Relaxed structures from a DFT study of Ga on Hf's site next to Ta on Hf's site in HfZrO4 (Pc)

They can include metastable forms and reference structures, such as a clean host or a free molecule. Learned potentials proposed many of the starting structures, and made any amorphous part.

A periodic cell (GaHf22O96TaZr24, charge -2), relaxed in DD-r2SCAN (20.5% exact exchange):
144
Lattice="-5.2573 -10.0683 5.0593 -5.2122 5.0342 -10.1186 5.2723 -5.0342 -10.1186" pbc="T T T"
Zr -0.122 -1.189 -17.695
O -1.726 -5.155 -16.611
O -1.36 0.233 -16.435
O -0.674 -2.108 -15.89
Ga 0.218 -3.763 -15.363
Hf -2.387 -1.188 -15.187
Hf -2.48 -6.211 -15.121
O -3.852 -5.225 -13.898
O -1.264 -4.853 -13.945
O -3.79 -0.182 -13.933
O -1.158 0.177 -13.912
O -4.516 -7.892 -13.371
O -4.514 -2.867 -13.364
O 0.722 -2.927 -13.389
O -1.897 -7.222 -13.327
O -1.919 -2.138 -13.348
Zr -0.141 -6.17 -12.737
Zr -2.73 -3.866 -12.674
Zr 2.457 -3.893 -12.73
Zr -0.11 -1.245 -12.665
Zr -2.746 -8.902 -12.627
Zr -5.366 -6.202 -12.628
Zr -2.726 1.166 -12.646
O -3.988 -10.253 -11.37
O -1.365 -9.881 -11.366
O -3.979 -5.21 -11.354
O 1.247 -5.23 -11.434
O -1.353 -4.838 -11.392
O 3.87 -4.84 -11.405
O -3.981 -0.187 -11.388
O -1.375 0.19 -11.357
O 1.924 -2.868 -10.861
O -3.304 2.193 -10.863
O -3.311 -7.888 -10.812
O -5.92 -7.213 -10.819
O -0.684 -7.195 -10.826
O -3.295 -2.849 -10.801
O -5.907 -2.174 -10.844
O -0.685 -2.182 -10.84
Hf -2.41 -11.241 -10.104
Hf -5.046 -8.909 -10.112
Hf 0.195 -8.887 -10.137
Hf -2.413 -6.196 -10.127
Hf 2.826 -6.201 -10.136
Hf 0.198 -3.869 -10.145
Hf -5.016 -3.821 -10.06
Hf -2.423 -1.16 -10.094
Hf -5.031 1.168 -10.113
O -3.801 -10.261 -8.853
O 1.431 -5.217 -8.893
O -1.184 -4.843 -8.869
O 4.054 -4.839 -8.871
O -3.828 -0.137 -8.874
O -6.421 0.238 -8.86
O -1.185 -9.866 -8.846
O -3.781 -5.201 -8.833
O -6.395 -4.869 -8.841
O -1.182 0.165 -8.833
O -4.496 2.238 -8.363
O -1.911 -12.246 -8.3
O -4.541 -7.903 -8.303
O 0.677 -7.902 -8.323
O -7.141 -7.204 -8.304
O -1.93 -7.185 -8.304
O 3.314 -7.176 -8.304
O 0.725 -2.867 -8.321
O -7.087 -2.206 -8.346
O -1.85 -2.201 -8.341
O -4.5 -2.843 -8.221
Zr -0.157 -11.249 -7.58
Zr -2.775 -8.888 -7.581
Zr 2.434 -8.888 -7.591
Zr -5.369 -6.209 -7.563
Zr -0.149 -6.204 -7.61
Zr 2.482 -3.858 -7.599
Zr -7.967 -3.839 -7.579
Zr -2.758 -3.82 -7.563
Zr -0.117 -1.159 -7.59
Zr -2.817 1.148 -7.487
Zr -5.359 -1.047 -7.401
O -3.442 -0.746 -6.514
O -4.037 -10.259 -6.315
O 1.063 -10.214 -6.289
O -1.464 -9.893 -6.302
O -9.242 -5.229 -6.305
O -3.999 -5.206 -6.298
O 1.244 -5.232 -6.337
O -6.621 -4.845 -6.291
O -1.358 -4.84 -6.326
O -1.253 0.225 -6.261
O -3.343 -7.877 -5.762
O 1.907 -7.897 -5.754
O -5.94 -7.215 -5.758
O -0.724 -7.21 -5.799
O -8.561 -2.864 -5.778
O 1.915 -2.853 -5.771
O -3.199 2.185 -5.77
O -0.713 -12.252 -5.746
O -0.692 -2.166 -5.748
O -5.861 -2.15 -5.65
O -3.176 -2.976 -5.498
Hf 0.183 -13.937 -5.065
Hf -2.46 -11.265 -5.063
Hf -2.439 -6.19 -5.065
Hf 0.206 -3.888 -5.057
Ta -2.351 -1.198 -5.052
Hf -5.073 -8.911 -5.05
Hf 0.129 -8.88 -5.044
Hf -7.677 -6.224 -5.024
Hf -5.042 -3.866 -4.997
O -3.714 -0.337 -3.891
O -3.826 -10.264 -3.799
O -1.224 -9.884 -3.786
O -3.821 -5.268 -3.771
O -9.049 -5.194 -3.797
O -6.431 -4.869 -3.776
O -1.192 -4.861 -3.807
O -1.177 0.129 -3.826
O -1.909 -7.21 -3.272
O 0.712 -2.876 -3.262
O -1.928 -12.226 -3.234
O -4.536 -7.935 -3.222
O -7.141 -7.237 -3.236
O -4.573 -2.92 -3.151
O -1.886 -2.188 -3.234
Zr -2.755 -8.894 -2.521
Zr -5.387 -6.241 -2.5
Zr -0.144 -6.212 -2.525
Zr -2.78 -3.865 -2.527
Zr -0.124 -1.19 -2.506
O -3.964 -10.271 -1.255
O -1.385 -4.846 -1.263
O -1.374 -9.868 -1.237
O -4.004 -5.22 -1.245
O -3.302 -7.882 -0.706
O -5.887 -7.17 -0.65
O -3.317 -2.866 -0.683
O -0.711 -2.168 -0.708
Hf -2.428 -11.241 0.007
Hf -5.018 -8.887 0.007
Hf -2.41 -6.194 0.04
O -3.801 -10.247 1.267
O -3.845 -5.242 1.271
O -4.556 -7.919 1.845

A periodic cell (GaHf22O96TaZr24), relaxed in r2SCAN:
144
Lattice="-5.2808 -10.1022 5.078 -5.2348 5.0511 -10.1561 5.2962 -5.0511 -10.1561" pbc="T T T"
Zr -0.094 -1.234 -17.718
O -1.594 -5.09 -16.594
O -1.362 0.138 -16.468
O -0.679 -2.314 -15.942
Ta -2.421 -6.213 -15.254
Hf -2.391 -1.225 -15.223
Ga 0.333 -3.742 -15.107
O -1.109 -4.833 -14.132
O -3.72 -5.268 -14.009
O -3.792 -0.206 -13.967
O -1.153 0.181 -13.958
O -1.916 -7.157 -13.489
O -4.531 -7.929 -13.409
O -4.53 -2.907 -13.421
O 0.736 -2.879 -13.385
O -1.903 -2.151 -13.393
Zr -0.09 -6.175 -12.766
Zr -2.744 -8.898 -12.689
Zr -5.385 -6.25 -12.67
Zr -2.723 -3.857 -12.719
Zr 2.528 -3.865 -12.678
Zr -0.104 -1.182 -12.675
Zr -2.748 1.172 -12.698
O -1.359 -4.855 -11.475
O -4.01 -10.268 -11.408
O -1.385 -9.911 -11.41
O -4.004 -5.228 -11.436
O 1.254 -5.244 -11.402
O 3.888 -4.872 -11.391
O -4.004 -0.191 -11.402
O -1.379 0.2 -11.398
O -3.331 -7.891 -10.88
O -5.965 -7.259 -10.873
O -0.703 -7.246 -10.924
O -3.311 -2.86 -10.869
O 1.946 -2.855 -10.857
O -5.956 -2.201 -10.892
O -3.328 2.214 -10.892
O -0.686 -2.182 -10.849
Hf 0.19 -8.912 -10.168
Hf -2.414 -6.215 -10.184
Hf -5.055 -3.866 -10.155
Hf 0.215 -3.868 -10.158
Hf -5.056 1.171 -10.159
Hf -2.431 -11.267 -10.146
Hf -5.062 -8.933 -10.145
Hf 2.838 -6.232 -10.145
Hf -2.426 -1.168 -10.141
O -3.806 -10.281 -8.879
O -1.175 -9.901 -8.881
O -3.812 -5.239 -8.901
O 1.458 -5.236 -8.884
O -6.442 -4.871 -8.884
O -1.181 -4.858 -8.919
O 4.102 -4.878 -8.864
O -3.808 -0.194 -8.852
O -6.429 0.198 -8.888
O -1.173 0.187 -8.87
O -1.921 -7.213 -8.366
O -7.166 -2.197 -8.371
O -4.538 2.19 -8.385
O -1.911 -12.266 -8.338
O -4.552 -7.929 -8.339
O 0.698 -7.925 -8.35
O -7.178 -7.226 -8.339
O 3.345 -7.222 -8.336
O -4.565 -2.875 -8.336
O 0.718 -2.885 -8.332
O -1.918 -2.172 -8.336
Zr -0.143 -11.287 -7.614
Zr -2.763 -8.905 -7.608
Zr 2.475 -8.91 -7.62
Zr -5.397 -6.237 -7.606
Zr -0.14 -6.22 -7.624
Zr -8.01 -3.871 -7.635
Zr -2.783 -3.86 -7.626
Zr 2.502 -3.885 -7.597
Zr -5.395 -1.152 -7.566
Zr -0.144 -1.19 -7.599
Zr -2.811 1.2 -7.56
O -4.028 -10.283 -6.319
O 1.178 -10.311 -6.294
O -1.412 -9.917 -6.324
O -9.292 -5.183 -6.32
O -4.027 -5.224 -6.335
O 1.233 -5.247 -6.333
O -1.404 -4.857 -6.346
O -6.666 -4.847 -6.323
O -4.155 -0.074 -6.267
O -1.429 0.178 -6.316
O -0.71 -12.313 -5.788
O -3.347 -7.896 -5.794
O 1.907 -7.926 -5.793
O -5.967 -7.229 -5.772
O -0.719 -7.246 -5.811
O 1.929 -2.865 -5.786
O -8.578 -2.758 -5.753
O -3.379 -2.809 -5.822
O -0.717 -2.196 -5.781
O -3.347 2.233 -5.774
O -6.015 -2.185 -5.722
Hf -2.443 -11.279 -5.062
Hf -5.083 -8.926 -5.061
Hf 0.164 -8.919 -5.079
Hf -7.715 -6.226 -5.061
Hf -2.448 -6.219 -5.081
Hf -5.076 -3.876 -5.065
Hf 0.186 -3.879 -5.079
Hf -2.472 -1.156 -5.056
Hf 0.165 -13.988 -5.045
O -3.812 -10.282 -3.796
O -1.165 -9.937 -3.797
O -9.074 -5.219 -3.796
O -3.825 -5.23 -3.811
O -1.192 -4.87 -3.814
O -6.457 -4.845 -3.797
O -3.785 -0.182 -3.767
O -1.174 0.188 -3.791
O -1.931 -12.287 -3.254
O -4.56 -7.926 -3.253
O -1.922 -7.234 -3.281
O -4.562 -2.868 -3.264
O 0.703 -2.887 -3.267
O -1.926 -2.172 -3.262
O -7.204 -7.217 -3.248
Zr -2.78 -8.914 -2.52
Zr -5.419 -6.235 -2.527
Zr -0.142 -6.241 -2.541
Zr -2.779 -3.864 -2.525
Zr -0.139 -1.188 -2.523
O -4.047 -5.233 -1.254
O -1.403 -4.871 -1.261
O -4.056 -10.286 -1.243
O -1.414 -9.925 -1.245
O -3.353 -7.907 -0.705
O -5.983 -7.243 -0.704
O -3.348 -2.866 -0.699
O -0.722 -2.201 -0.72
Hf -2.464 -11.283 0.008
Hf -5.097 -8.923 0.014
Hf -2.451 -6.225 0.014
O -3.83 -10.294 1.278
O -3.844 -5.244 1.277
O -4.57 -7.935 1.832

A periodic cell (GaHf22O96TaZr24, charge -1, net moment 1 μB), relaxed in r2SCAN:
144
Lattice="-5.2808 -10.1022 5.078 -5.2348 5.0511 -10.1561 5.2962 -5.0511 -10.1561" pbc="T T T"
Zr -0.1 -1.23 -17.723
O -1.56 -5.091 -16.605
O -1.362 0.139 -16.467
O -0.676 -2.308 -15.934
Ta -2.407 -6.221 -15.22
Hf -2.39 -1.226 -15.216
Ga 0.325 -3.742 -15.096
O -1.127 -4.768 -14.071
O -3.796 -5.274 -13.958
O -3.794 -0.196 -13.972
O -1.153 0.188 -13.957
O -1.911 -7.151 -13.46
O -4.527 -7.932 -13.407
O -4.529 -2.888 -13.427
O 0.742 -2.867 -13.379
O -1.913 -2.135 -13.38
Zr -0.1 -6.165 -12.764
Zr -2.748 -8.903 -12.687
Zr -5.383 -6.233 -12.683
Zr -2.73 -3.879 -12.737
Zr 2.528 -3.862 -12.677
Zr -0.113 -1.183 -12.675
Zr -2.749 1.172 -12.697
O -1.359 -4.851 -11.454
O -4.011 -10.27 -11.408
O -1.386 -9.912 -11.408
O -4.002 -5.231 -11.415
O 1.258 -5.242 -11.403
O 3.893 -4.868 -11.394
O -4.009 -0.194 -11.406
O -1.384 0.196 -11.397
O -3.324 -7.896 -10.872
O -5.961 -7.257 -10.867
O -0.697 -7.241 -10.911
O -3.308 -2.862 -10.866
O 1.944 -2.858 -10.853
O -5.954 -2.2 -10.899
O -3.323 2.197 -10.883
O -0.68 -2.178 -10.838
Hf 0.194 -8.907 -10.161
Hf -2.414 -6.214 -10.178
Hf 0.213 -3.872 -10.156
Hf -5.06 1.168 -10.161
Hf -2.431 -11.271 -10.143
Hf -5.062 -8.928 -10.145
Hf 2.844 -6.231 -10.142
Hf -5.052 -3.863 -10.15
Hf -2.431 -1.175 -10.142
O -3.806 -10.282 -8.88
O -1.172 -9.901 -8.88
O -3.805 -5.246 -8.892
O 1.461 -5.233 -8.884
O -6.432 -4.881 -8.889
O -1.177 -4.861 -8.909
O 4.102 -4.877 -8.864
O -3.808 -0.193 -8.858
O -6.433 0.197 -8.903
O -1.178 0.188 -8.87
O 0.702 -7.921 -8.353
O -1.921 -7.215 -8.358
O -7.166 -2.203 -8.401
O -4.542 2.188 -8.382
O -1.916 -12.263 -8.334
O -4.554 -7.934 -8.335
O -7.181 -7.229 -8.337
O 3.345 -7.226 -8.332
O -4.554 -2.884 -8.339
O 0.718 -2.887 -8.325
O -1.916 -2.171 -8.333
Zr -0.131 -11.282 -7.607
Zr -2.764 -8.908 -7.608
Zr 2.488 -8.932 -7.601
Zr -5.4 -6.235 -7.608
Zr -0.134 -6.228 -7.618
Zr -2.781 -3.862 -7.623
Zr 2.508 -3.882 -7.597
Zr -8.02 -3.844 -7.6
Zr -5.407 -1.156 -7.566
Zr -0.144 -1.188 -7.6
Zr -2.816 1.195 -7.561
O -4.031 -10.285 -6.32
O 1.17 -10.282 -6.31
O -1.42 -9.917 -6.324
O -9.296 -5.228 -6.315
O -4.025 -5.23 -6.333
O 1.236 -5.242 -6.334
O -6.664 -4.886 -6.331
O -1.4 -4.858 -6.343
O -4.136 -0.09 -6.268
O -1.425 0.179 -6.32
O -0.721 -12.306 -5.783
O -3.347 -7.9 -5.789
O 1.907 -7.917 -5.787
O -5.969 -7.243 -5.771
O -0.719 -7.247 -5.807
O 1.933 -2.861 -5.781
O -8.616 -2.815 -5.819
O -3.362 -2.823 -5.814
O -6.01 -2.239 -5.79
O -0.713 -2.19 -5.777
O -3.35 2.227 -5.768
Hf 0.19 -13.976 -5.059
Hf -2.447 -11.278 -5.065
Hf -5.088 -8.931 -5.062
Hf 0.17 -8.93 -5.076
Hf -7.719 -6.234 -5.065
Hf -2.447 -6.22 -5.082
Hf -5.083 -3.878 -5.075
Hf 0.188 -3.875 -5.081
Hf -2.48 -1.152 -5.062
O -3.825 -10.289 -3.796
O -1.194 -9.919 -3.8
O -9.075 -5.225 -3.794
O -3.826 -5.236 -3.807
O -1.195 -4.863 -3.819
O -6.462 -4.843 -3.799
O -3.798 -0.171 -3.774
O -1.183 0.192 -3.798
O -1.931 -12.282 -3.254
O -4.566 -7.929 -3.256
O -1.928 -7.226 -3.278
O -4.567 -2.861 -3.277
O 0.698 -2.887 -3.262
O -1.935 -2.165 -3.261
O -7.207 -7.217 -3.243
Zr -2.784 -8.914 -2.527
Zr -5.422 -6.235 -2.529
Zr -0.144 -6.238 -2.546
Zr -2.788 -3.859 -2.533
Zr -0.142 -1.183 -2.53
O -4.052 -5.227 -1.256
O -1.408 -4.867 -1.27
O -4.051 -10.287 -1.243
O -1.412 -9.92 -1.25
O -3.359 -7.9 -0.723
O -5.988 -7.245 -0.71
O -3.347 -2.861 -0.705
O -0.723 -2.203 -0.72
Hf -2.459 -11.274 0.014
Hf -5.093 -8.922 0.012
Hf -2.451 -6.223 0.003
O -3.835 -10.29 1.283
O -3.837 -5.243 1.272
O -4.582 -7.925 1.804

A periodic cell (GaHf22O96TaZr24, charge -2), relaxed in r2SCAN:
144
Lattice="-5.2808 -10.1022 5.078 -5.2348 5.0511 -10.1561 5.2962 -5.0511 -10.1561" pbc="T T T"
Zr -0.122 -1.197 -17.759
O -1.719 -5.159 -16.664
O -1.369 0.238 -16.493
O -0.68 -2.114 -15.95
Ga 0.209 -3.789 -15.39
Hf -2.489 -6.232 -15.182
Hf -2.395 -1.19 -15.247
O -3.864 -5.247 -13.951
O -1.267 -4.868 -13.996
O -3.803 -0.185 -13.985
O -1.159 0.183 -13.963
O -4.54 -7.924 -13.42
O -1.908 -7.245 -13.378
O -4.538 -2.88 -13.414
O 0.726 -2.934 -13.417
O -1.929 -2.145 -13.4
Zr -0.141 -6.192 -12.784
Zr 2.473 -3.906 -12.775
Zr -2.756 -8.934 -12.677
Zr -5.388 -6.225 -12.678
Zr -2.741 -3.879 -12.723
Zr -0.111 -1.243 -12.71
Zr -2.738 1.171 -12.696
O 1.252 -5.251 -11.473
O -4.008 -10.287 -11.409
O -1.373 -9.914 -11.406
O -3.998 -5.228 -11.394
O -1.36 -4.854 -11.431
O 3.886 -4.855 -11.443
O -4.001 -0.188 -11.428
O -1.383 0.192 -11.396
O -5.944 -7.237 -10.854
O -0.687 -7.224 -10.863
O 1.938 -2.88 -10.888
O -5.932 -2.183 -10.88
O -0.686 -2.19 -10.872
O -3.317 2.202 -10.896
O -3.326 -7.912 -10.85
O -3.308 -2.856 -10.838
Hf -5.067 -8.939 -10.153
Hf 0.197 -8.918 -10.176
Hf -2.422 -6.218 -10.167
Hf 2.842 -6.222 -10.176
Hf 0.203 -3.883 -10.185
Hf -5.052 1.171 -10.155
Hf -2.42 -11.282 -10.146
Hf -5.037 -3.836 -10.104
Hf -2.432 -1.164 -10.133
O -3.814 -10.299 -8.886
O -1.185 -9.897 -8.879
O -3.794 -5.223 -8.867
O 1.44 -5.24 -8.926
O -6.42 -4.881 -8.876
O -1.186 -4.855 -8.902
O 4.076 -4.854 -8.903
O -3.84 -0.143 -8.909
O -6.444 0.237 -8.893
O -1.182 0.17 -8.867
O 0.676 -7.932 -8.353
O -7.124 -2.209 -8.376
O -1.868 -2.201 -8.367
O -4.525 2.23 -8.384
O -1.921 -12.285 -8.331
O -4.563 -7.933 -8.334
O -7.177 -7.224 -8.333
O -1.941 -7.207 -8.336
O 3.325 -7.199 -8.338
O -4.526 -2.857 -8.256
O 0.722 -2.882 -8.349
Zr -0.155 -11.288 -7.612
Zr -2.785 -8.919 -7.613
Zr 2.448 -8.917 -7.622
Zr -5.39 -6.23 -7.596
Zr -0.148 -6.224 -7.641
Zr -8.002 -3.854 -7.611
Zr 2.494 -3.873 -7.631
Zr -2.769 -3.836 -7.596
Zr -0.116 -1.165 -7.619
Zr -2.821 1.157 -7.524
Zr -5.384 -1.06 -7.444
O -3.482 -0.726 -6.53
O 1.248 -5.251 -6.358
O -4.055 -10.294 -6.335
O 1.072 -10.253 -6.309
O -1.47 -9.926 -6.323
O -9.285 -5.248 -6.327
O -4.018 -5.225 -6.319
O -6.652 -4.86 -6.313
O -1.367 -4.856 -6.347
O -1.26 0.226 -6.284
O -0.714 -12.297 -5.765
O -3.355 -7.902 -5.781
O 1.916 -7.923 -5.772
O -5.964 -7.242 -5.779
O -0.726 -7.237 -5.817
O -8.598 -2.872 -5.797
O 1.924 -2.86 -5.79
O -0.694 -2.176 -5.767
O -3.212 2.195 -5.799
O -5.889 -2.161 -5.676
O -3.195 -2.979 -5.525
Hf 0.186 -13.987 -5.085
Hf -2.467 -11.303 -5.083
Hf -5.093 -8.94 -5.071
Hf 0.132 -8.91 -5.066
Hf -2.448 -6.211 -5.086
Hf 0.209 -3.9 -5.079
Ta -2.363 -1.198 -5.074
Hf -7.707 -6.242 -5.05
Hf -5.062 -3.877 -5.02
O -3.735 -0.33 -3.907
O -3.837 -10.302 -3.813
O -1.224 -9.915 -3.801
O -3.833 -5.286 -3.786
O -9.084 -5.219 -3.811
O -6.454 -4.881 -3.791
O -1.194 -4.873 -3.821
O -1.179 0.136 -3.84
O -7.174 -7.256 -3.254
O -1.922 -7.231 -3.283
O 0.711 -2.888 -3.273
O -1.941 -12.263 -3.244
O -4.559 -7.963 -3.236
O -4.594 -2.929 -3.167
O -1.9 -2.191 -3.243
Zr -2.766 -8.924 -2.535
Zr -5.408 -6.26 -2.514
Zr -0.144 -6.232 -2.539
Zr -2.791 -3.877 -2.539
Zr -0.125 -1.194 -2.52
O -3.983 -10.306 -1.257
O -1.394 -4.861 -1.265
O -1.382 -9.9 -1.24
O -4.024 -5.238 -1.247
O -3.316 -7.906 -0.708
O -5.912 -7.198 -0.653
O -3.333 -2.874 -0.683
O -0.713 -2.179 -0.707
Hf -2.437 -11.279 0.004
Hf -5.039 -8.917 0.003
Hf -2.421 -6.215 0.035
O -3.815 -10.285 1.27
O -3.857 -5.263 1.276
O -4.579 -7.949 1.85
